Computed values

Ag at the Σ13 (431)[-111] symmetric tilt grain boundary in fcc Cu, 1.02 solute atoms per nm² by RPBE (remark: the same calculation in r2SCAN missed its lab check) -> segregation energy from its most stable site in bulk Cu (negative if bound) (most stable site) -0.53 eV